DFT results

c-Si, interstitial zinc (Zn$_\text{i}$), charge +1, spin 1/2, about Td symmetry, nucleus: Si with 4 Si at 2.35 to 2.36 Å, 4.83 Å from the atom with the most spin, mean of 4 alike / DD-PBE0 on HSE06 geometries (remark: probably depends on the cell's size; the isotropic part lacks core polarization) / ²⁹Si isotropic hyperfine coupling constant: -61.2 MHz / anisotropic ²⁹Si hyperfine constant b (A∥ = a + 2b): -4.82 MHz